First-principles data

O6 Ru2 Sr1 in P-31m, #162, +1.5% shear strain between [1-100] and [0001] by DFT-PBEsol => strain energy 0.360 meV per atom, shearing stress 0.572 GPa
Bi1 K2 Li4 Sb1 in Pmm2, #25, -0.75% uniaxial strain along [001] by DFT-PBEsol => strain energy 0.054 meV per atom, tension-positive uniaxial stress -0.085 GPa